Calculated properties

Crystal; Space group; Theory; Remark; Calculated band gap Eg [eV]
BeSiN2; P-4m2; HSE06; -; 4.71
Ir20Y23; P-3m1, #164; r2SCAN; -; 0.00
CsAlTa8SiTe8; P4; HSE06; without spin-orbit coupling; 0.00
LaGeSe3; P21/c, #14; HSE06; -; 2.25